amorphous oxide with a metal composition of In:Ga:Zn = 4:1:1, O atom (bonded to 2 In and 1 Ga at 1.83 to 2.16 Å), defect-free, melt-quenched sample 3 by LAK on r²SCAN geometries (remark: such values missed their lab check; a learned potential made the glass) -> quadrupole coupling C_Q of ¹⁷O 4.07 MHz
a-InGaZnO₄ (low density, 5.24 g/cc), O atom (bonded to 1 In, 1 Ga and 1 Zn; 2.97 Å from the defect) at an O vacancy holding one H (charge +1; as H on metal; the missing O was bonded to 1 In and 2 Zn; nearest metals In at 1.9 Å, Zn at 2.2 Å, Zn at 2.3 Å, Zn at 3.3 Å and In at 4.1 Å) by r²SCAN (remark: such values missed their lab check; a learned potential made the glass; includes a lasting rearrangement of the glass) -> quadrupole coupling C_Q of ¹⁷O -4.93 MHz, field-gradient asymmetry η 0.70
amorphous oxide with a metal composition of In:Ga:Zn = 1:4:1, O atom (bonded to 3 Ga at 1.79 to 2.08 Å), defect-free, melt-quenched sample 1 by HSE06 on r²SCAN geometries (remark: such values missed their lab check; a learned potential made the glass) -> quadrupole coupling C_Q of ¹⁷O 4.53 MHz
amorphous In-Ga-Zn oxide (In:Ga:Zn = 5:1:3), O atom (bonded to 1 In and 2 Ga; 3.49 Å from the defect) at an O vacancy holding two H (charge +2; as one H on metal and a hydroxyl; the missing O was bonded to 3 In and 1 Ga; nearest metals Ga at 1.8 Å, In at 2.3 Å, In at 2.3 Å, In at 2.3 Å and In at 3.5 Å) by HSE06 on r²SCAN geometries (remark: such values missed their lab check; a learned potential made the glass) -> quadrupole coupling C_Q of ¹⁷O -4.98 MHz
amorphous oxide with a metal composition of In:Ga:Zn = 4:2:3, O atom (bonded to 2 In, 1 Ga and 1 Zn; 3.21 Å from the defect) at an O vacancy holding one H (charge -1; as H on metal; the missing O was bonded to 3 In; nearest metals In at 1.4 Å, In at 2.1 Å, In at 2.3 Å, Zn at 2.9 Å and Zn at 3.3 Å) by HSE06 on r²SCAN geometries (remark: such values missed their lab check; a learned potential made the glass; it may ionize in a larger cell; metals trap two of the electrons, and in HSE06 such forms are almost never as stable as charge +1) -> quadrupole coupling C_Q of ¹⁷O 2.63 MHz
amorphous oxide with a metal composition of In:Ga:Zn = 1:3:2, O atom (bonded to 1 In and 3 Zn; 2.62 Å from the defect) at an O vacancy holding two H (charge +2; as one H on metal and a hydroxyl; the missing O was bonded to 1 Ga and 3 Zn; nearest metals Ga at 1.7 Å, Zn at 2.1 Å, Zn at 2.2 Å, Zn at 2.7 Å and Ga at 3.0 Å) by LAK on r²SCAN geometries (remark: such values missed their lab check; a learned potential made the glass; includes a lasting rearrangement of the glass) -> quadrupole coupling C_Q of ¹⁷O -2.18 MHz
amorphous oxide with a metal composition of In:Ga:Zn = 3:2:1, O atom (bonded to 1 In, 2 Ga and 1 Zn; 2.50 Å from the defect) at an O vacancy holding two H (charge 0; as two H on metals; the missing O was bonded to 2 In and 1 Zn; nearest metals In at 2.0 Å, Zn at 2.3 Å, In at 2.4 Å, Ga at 2.8 Å and Ga at 3.4 Å) by r²SCAN (remark: such values missed their lab check; a learned potential made the glass) -> quadrupole coupling C_Q of ¹⁷O -2.99 MHz, field-gradient asymmetry η 0.66
amorphous oxide with a metal composition of In:Ga:Zn = 1:1:4, O atom (bonded to 1 Ga and 3 Zn; 3.78 Å from the defect) at interstitial H (charge -1; as a hydroxyl; nearest metals Zn at 2.5 Å, Zn at 2.5 Å, Zn at 2.5 Å, Zn at 2.6 Å and Zn at 3.1 Å) by r²SCAN (remark: such values missed their lab check; a learned potential made the glass; metals trap two of the electrons, and in HSE06 such forms are almost never as stable as charge +1) -> quadrupole coupling C_Q of ¹⁷O 2.39 MHz, field-gradient asymmetry η 0.60
amorphous oxide with a metal composition of In:Ga:Zn = 2:1:1, O atom (bonded to 4 In; 3.54 Å from the defect) at an O vacancy (charge 0; the missing O was bonded to 3 In and 1 Ga; nearest metals In at 1.5 Å, In at 1.9 Å, Ga at 2.4 Å, In at 2.8 Å and Zn at 3.2 Å) by r²SCAN (remark: such values missed their lab check; a learned potential made the glass; includes a lasting rearrangement of the glass) -> quadrupole coupling C_Q of ¹⁷O 2.12 MHz, field-gradient asymmetry η 0.54
indium zinc oxide (amorphous, 5 In per 1 Zn), O atom (bonded to 3 In and 1 Zn at 2.05 to 2.30 Å), defect-free, melt-quenched sample 1 by r²SCAN with semicore states (remark: such values missed their lab check; a learned potential made the glass) -> quadrupole coupling C_Q of ¹⁷O 2.90 MHz
amorphous In-Ga-Zn oxide (In:Ga:Zn = 2:2:1), O atom (bonded to 1 In and 2 Ga; 3.62 Å from the defect) at interstitial H (charge +1; as a hydroxyl; nearest metals Ga at 2.3 Å, Zn at 2.5 Å, Zn at 2.9 Å, In at 3.0 Å and In at 3.1 Å) by r²SCAN (remark: such values missed their lab check; a learned potential made the glass; the sign means little, as η is near 1) -> quadrupole coupling C_Q of ¹⁷O -4.01 MHz, field-gradient asymmetry η 0.99
amorphous In-Zn oxide (In:Zn = 1:1), O atom (bonded to 2 In and 2 Zn; 2.78 Å from the defect) at an O vacancy (charge 0; the missing O was bonded to 1 In and 3 Zn; nearest metals Zn at 1.4 Å, Zn at 1.8 Å, Zn at 1.9 Å, In at 2.3 Å and Zn at 3.0 Å) by r²SCAN (remark: such values missed their lab check; a learned potential made the glass) -> quadrupole coupling C_Q of ¹⁷O 2.24 MHz, field-gradient asymmetry η 0.83